- GeSb2Se4, As on the Se site (As_Se) (next to 3 Sb) in a sheet, under +2.4% of biaxial strain in its plane, 6.25% As: DFT-LDA (remark: doubtful) total magnetic moment per cell 0.059 μ_B, highest spin moment of any atom 0.005 μ_B
- ordered Hf0.5Ti0.5GeSi (F222): GGA-PBEsol electronic density of states near the Fermi level (within about 0.2 eV) 0.339 states/eV per atom
- ordered HfSSe0.5Te0.5 (P3m1), Sc on the Hf site (Sc_Hf) (3-fold site), 12.5% Sc: rVV10 (remark: doubtful: the average over energy may be far from the value at the Fermi level itself, and can even change the other way) electronic density of states near the Fermi level (within about 0.4 eV) 0.144 states/eV per atom
- RhCo (R-3m), neutral Co on the Rh site (Co_Rh), 32-atom cell: RPBE electronic density of states near the Fermi level (within about 0.4 eV) 1.335 states/eV per atom, spin polarisation near the Fermi level -38.48 %, total magnetic moment per cell 40.61 μ_B, highest spin moment of any atom 1.945 μ_B